Computed values

LDA gives the (001) surface of CrSi (space group P213) (6.8 Å film) (remark: doubtful) a density of states within about 0.2 eV of the Fermi level of 0.869 states/eV per atom. r²SCANh predicts that a Sn-for-Sb substitution in In3P2Sb (space group P3m1) (substituted fraction x = 1/4) has a computed gap between filled and empty levels of 0.000 eV. r²SCAN predicts that a Si-for-As substitution (site 1 of 4) in Ga5PAs4 (space group Cm) (substituted fraction x = 1/20) has a lattice constant a of 13.17 Å, a lattice constant b of 3.975 Å, a lattice constant c of 9.723 Å, a mean distance from the doped site to its 4 nearest neighbours of 2.377 Å and a change in volume per atom of -0.146 %. GGA-PBEsol gives a P-for-C substitution in Si3C2Ge (space group I-4m2) (substituted fraction x = 1/10) a density of states within about 0.4 eV of the Fermi level of 0.201 states/eV per atom. PET-OMat-S (machine-learned potential) predicts that MoGeSi (space group P21/m) (remark: without LO-TO splitting) has a top optical phonon of 407 cm⁻¹. r²SCAN predicts that AlIn2Ga3As6 (space group P31m) has a volume of 25 Å³ per atom. r²SCAN predicts that A15 vanadium-gallium (space group Pm-3n) (remark: doubtful) has a net moment of 0.4 μB per atom. GGA-PBEsol predicts that a neutral C-site vacancy (next to 5 Hf and 1 Ta) in Hf4TaC5 (space group I4/m) (30-atom cell, μi = μi(pure element)) has a defect formation energy of 1.2 eV. GGA-PBE predicts that a B-for-C substitution in zirconium sulfocarbide MAX phase (substituted fraction x = 1/8) has a substitution energy of 0.6 eV. GGA-PBE gives Zr2IrAuSn2 (space group R3m) a computed band gap of 1.2 eV. As measured, bulk AgGaS2 (I-42d) has a band gap of 2.67 eV. HSE06@PBE predicts that the (110) facet of chalcopyrite AGS (space group I-42d) (5.9 Å thin film) has a computed band gap of 2.7 eV. r²SCAN gives a (001) thin film of TiSi2 (titanium disilicide) (roughly 7 Å in thickness, outermost Si sites occupied by Ta) a density of states within about 0.2 eV of the Fermi level of 1.049 states/eV per atom. Experiment gives AlAs (F-43m) an electron affinity of 3.5 eV (approximate value). HSE06 predicts that the (10-10) surface of wurtzite AlAs (space group P63mc) (10.4 Å film) has an electron affinity of 3.5 eV. SevenNet-0 (machine-learned potential) predicts that Fe3Co (space group Cmmm) has a volume of 11 Å³ per atom. GGA-PBE predicts that CsGaTeS (space group Cc) has a volume of 39 Å³ per atom. WC gives Pd4GeSi3 (space group Pm) (remark: doubtful: the average over energy may be far from the value at the Fermi level itself, and can even change the other way) a density of states within about 0.4 eV of the Fermi level of 0.279 states/eV per atom. PET-OMat-S (machine-learned potential) gives the (001) surface of Co2SbAsSe2 (space group P21) (17.4 Å film) a surface energy of 0.8 J/m². GGA-PBE predicts that a neutral Hf self-interstitial in ZnHfSb2 (space group R3m) (28-atom cell, μi = μi(pure element)) has a defect formation energy of -2.5 eV. GGA-PBEsol predicts that the (100) facet of Sr4Bi2O (space group I4/mmm) (10.1 Å thin film) has an ionization potential of 2.2 eV. SevenNet-0 (machine-learned potential) predicts that the (100) facet of Mg3Zn2O5 (space group C2/m) (13.1 Å thin film) has a surface energy of 2.2 J/m². GGA-PBEsol predicts that Mn6Fe6Ga2AsP (space group I-42m) has a density of states within about 0.4 eV of the Fermi level of 0.771 states/eV per atom, a spin polarisation near the Fermi level of -2.74 %, a largest spin moment on one atom of 2.095 μB and an energy of mixing from Mn3Fe3GaAs and Mn3Fe3GaP in the P-4m2 structure of 3.297 meV/atom. LDA predicts that a neutral Si self-interstitial in SnGe3Si2N8 (space group Pm) (28-atom cell, μi = μi(pure element)) (remark: doubtful) has a defect formation energy of 2.8 eV. GGA-PBE predicts that a neutral C-site vacancy (site 2 of 3) in Ti2Ta2C3 (space group R3m) (28-atom cell, μi = μi(pure element)) (remark: doubtful: it includes the strain energy of another functional's geometry) has a defect formation energy of 1.6 eV. PET-OMat-S (machine-learned potential) gives neutral Te on the S site in Cd2STe (space group R3m) (28-atom cell, μi = μi(pure element)) a defect formation energy of 0.2 eV.